Calculated properties

## Mn2CoSn3 in Cmmm, orthorhombic
r2SCAN results
formation energy: -0.04 eV per atom